With PBEsol on rescaled r2SCAN geometries, we obtain for Ar trapped at a vacancy of Mo in Mo3Si in Pm-3n (Ar next to 10 Mo and 4 Si) (remark: not checked against measurements; the small cell strains the interstitial, raising its energy) an E<sub>b</sub> of interstitial Ar to the vacancy (no ZPE, E<sub>b</sub> > 0 for attraction) of 6.89 eV and a vacancy trap binding energy for the argon interstitial (attraction positive, r2SCAN ZPVE included) of 6.91 eV.